DFT results

Q: What does r2SCAN+rVV10 give for Ge-doped polar orthorhombic (Pca2_1) Hf0.5Zr0.5O2 with Ge on 6.25% of the cation sites and uncompensated vacancies on 1.56% of the O sites (stress-free, one SQS (Hf15Zr15Ge2O63), homogeneous switching, polar layers become spacers and spacers become polar) (remark: this method missed its lab check; another path to the same state is lower; real films switch at far lower fields)?
A: The intrinsic coercive field for forward switching, from the steepest slope of the energy path is 14.1 MV/cm and the intrinsic coercive field from the maximum slope of the switching path, backward is 15.3 MV/cm.

Q: What does r2SCAN give for w-AlN:Sc with Sc at 41.7% of cation sites (uniform switching path through layered-hexagonal, (0001) film, ε_biax = 0%, one quasirandom Al28Sc20N48 cell) (remark: the same calculation in r2SCAN+rVV10 missed its lab check; real films switch at far lower fields)?
A: The intrinsic coercive field for forward switching, from the steepest slope of the energy path is 18.8 MV/cm and the intrinsic coercive field from the maximum slope of the switching path, backward is 19.0 MV/cm.

Q: What does r2SCAN+rVV10 give for w-Al0.75Sc0.25N:La with La at 2.08% of cation sites (stress-free, one Al35Sc12LaN48 SQS, homogeneous ferroelectric reversal along the path through the layered-hexagonal nonpolar reference) (remark: this method missed its lab check; real films switch at far lower fields)?
A: The intrinsic coercive field for forward switching, from the steepest slope of the energy path is 19.1 MV/cm and the intrinsic coercive field from the maximum slope of the switching path, backward is 17.8 MV/cm.

Task: estimate the PBEsol result for w-Al0.67Sc0.33N:Y with Y at 2.08% of cation sites (stress-free, one Al31Sc16YN48 SQS, homogeneous ferroelectric reversal along the path through the layered-hexagonal nonpolar reference) (remark: the same calculation in r2SCAN+rVV10 missed its lab check; real films switch at far lower fields).
Answer: intrinsic coercive field for forward switching, from the steepest slope of the energy path 8.9 MV/cm and intrinsic coercive field from the maximum slope of the switching path, backward 9.3 MV/cm

Task: estimate the LDA result for the polar Pca2₁ phase of HfO2 with 6.25 cat.% Si ((001) epitaxial film, biaxial strain of 0%, alloy modelled by one Hf30Si2O64 SQS, spatially uniform switching by oxygen transit through the metal planes, via Pbcm) (remark: the same calculation in r2SCAN+rVV10 missed its lab check; real films switch at far lower fields).
Answer: intrinsic coercive field for forward switching, from the steepest slope of the energy path 20.7 MV/cm and intrinsic coercive field from the maximum slope of the switching path, backward 21.3 MV/cm

Q: What does r2SCAN give for polar orthorhombic (Pca21) HfO2 with Sr on 3.12% of the cation sites and compensating vacancies on 1.56% of the O sites ((001) epitaxial film, biaxial strain of -3%, alloy modelled by one Hf31SrO63 SQS, spatially uniform switching by oxygen transit through the metal planes, via Pbcm) (remark: the same calculation in r2SCAN+rVV10 missed its lab check; real films switch at far lower fields)?
A: The intrinsic coercive field for forward switching, from the steepest slope of the energy path is 22.0 MV/cm and the intrinsic coercive field from the maximum slope of the switching path, backward is 20.0 MV/cm.

Q: What does r2SCAN+rVV10 give for the polar Pca2₁ phase of Hf0.5Zr0.5O2 with 12.5 cat.% Ce (fully relaxed, one Hf14Zr14Ce4O64 SQS, uniform shift-across (SA) switching path through Pbcm, O passing through the cation planes) (remark: this method missed its lab check; real films switch at far lower fields)?
A: The intrinsic coercive field for forward switching, from the steepest slope of the energy path is 14.3 MV/cm and the intrinsic coercive field from the maximum slope of the switching path, backward is 14.2 MV/cm.

Task: estimate the r2SCAN+rVV10 result for the polar Pca2₁ phase of HfO2 with 3.12 cat.% Ti (fully relaxed, one Hf31TiO64 SQS, uniform shift-across (SA) switching path through Pbcm, O passing through the cation planes) (remark: this method missed its lab check; real films switch at far lower fields).
Answer: intrinsic coercive field for forward switching, from the steepest slope of the energy path 16.9 MV/cm and intrinsic coercive field from the maximum slope of the switching path, backward 16.9 MV/cm

Q: What does r2SCAN+rVV10 give for polar orthorhombic (Pca21) Hf0.5Zr0.5O2 with Y on 6.25% of the cation sites and compensating vacancies on 1.56% of the O sites ((001) film at -3% biaxial strain, one quasi-random Hf15Zr15Y2O63 cell, uniform polarization reversal through the tetragonal structure) (remark: this method missed its lab check; real films switch at far lower fields)?
A: The intrinsic coercive field for forward switching, from the steepest slope of the energy path is 10.7 MV/cm and the intrinsic coercive field from the maximum slope of the switching path, backward is 8.4 MV/cm.

Task: estimate the PBEsol result for the polar Pca2₁ phase of Hf0.5Zr0.5O2 with 6.25 cat.% Ti (biaxially strained (-3%) (001) film, single Hf15Zr15Ti2O64 SQS, coherent polarization reversal by exchange of the polar and nonpolar spacer layers) (remark: the same calculation in r2SCAN+rVV10 missed its lab check; real films switch at far lower fields).
Answer: intrinsic coercive field for forward switching, from the steepest slope of the energy path 16.4 MV/cm and intrinsic coercive field from the maximum slope of the switching path, backward 16.6 MV/cm

Task: estimate the r2SCAN result for w-AlN:Y with Y at 16.7% of cation sites (uniform switching path through layered-hexagonal, (0001) film, ε_biax = -2%, one quasirandom Al40Y8N48 cell) (remark: the same calculation in r2SCAN+rVV10 missed its lab check; real films switch at far lower fields).
Answer: intrinsic coercive field for forward switching, from the steepest slope of the energy path 43.9 MV/cm and intrinsic coercive field from the maximum slope of the switching path, backward 43.2 MV/cm

Q: What does r2SCAN give for the polar Pca2₁ phase of HfO2 with 6.25 cat.% Ti ((001) film, -2% biaxial strain, Hf30Ti2O64 SQS cell, homogeneous polarization switching via the tetragonal phase) (remark: the same calculation in r2SCAN+rVV10 missed its lab check; real films switch at far lower fields)?
A: The intrinsic coercive field for forward switching, from the steepest slope of the energy path is 20.1 MV/cm and the intrinsic coercive field from the maximum slope of the switching path, backward is 20.4 MV/cm.

Q: What does PBEsol give for Pca2_1 ZrO2:Ta with 12.5% Ta and 3.12% charge-compensating vacancies, both on the cation sublattice (stress-free, one SQS (Zr27Ta4O64), homogeneous switching, polar layers become spacers and spacers become polar) (remark: the same calculation in r2SCAN+rVV10 missed its lab check; real films switch at far lower fields)?
A: The intrinsic coercive field for forward switching, from the steepest slope of the energy path is 7.4 MV/cm and the intrinsic coercive field from the maximum slope of the switching path, backward is 8.3 MV/cm.

Task: estimate the PBEsol result for polar orthorhombic (Pca21) Hf0.5Zr0.5O2 with La on 3.12% of the cation sites, Ga on 3.12% of the cation sites and compensating vacancies on 1.56% of the O sites (stress-free, one quasi-random Hf15Zr15LaGaO63 cell, uniform polarization reversal with oxygen crossing the cation planes, through Pbcm) (remark: the same calculation in r2SCAN+rVV10 missed its lab check; real films switch at far lower fields).
Answer: intrinsic coercive field for forward switching, from the steepest slope of the energy path 16.1 MV/cm and intrinsic coercive field from the maximum slope of the switching path, backward 15.7 MV/cm

Q: What does r2SCAN+rVV10 give for Sc- and Nb-codoped o-ZrO2 (Pca2₁), Sc at 6.25% and Nb at 6.25% of the cation sublattice (stress-free, one SQS (Zr28Sc2Nb2O64), homogeneous switching, polar layers become spacers and spacers become polar) (remark: this method missed its lab check; another path to the same state is lower; real films switch at far lower fields)?
A: The intrinsic coercive field for forward switching, from the steepest slope of the energy path is 15.1 MV/cm and the intrinsic coercive field from the maximum slope of the switching path, backward is 14.4 MV/cm.

Task: estimate the LDA result for polar orthorhombic (Pca21) Hf0.5Zr0.5O2 with La on 6.25% of the cation sites and compensating vacancies on 1.56% of the O sites ((111) epitaxial film, biaxial strain of -2%, alloy modelled by one Hf15Zr15La2O63 SQS, spatially uniform switching by oxygen transit through the metal planes, via Pbcm) (remark: the same calculation in r2SCAN+rVV10 missed its lab check; real films switch at far lower fields).
Answer: intrinsic coercive field for forward switching, from the steepest slope of the energy path 15.4 MV/cm and intrinsic coercive field from the maximum slope of the switching path, backward 15.2 MV/cm